DFT results

We ran r2SCAN+rVV10//rev-vdW-DF2 on an atomic Cl overlayer on Ni-terminated δ-Ni2Si(100), with axes b < a < c (surface cell area 1.05 nm²) (remark: not checked against measurements; the surface itself rearranges) and found that its mean formation energy per adsorbate (9.6 per nm², against Cl2(g)) is -1.82 eV.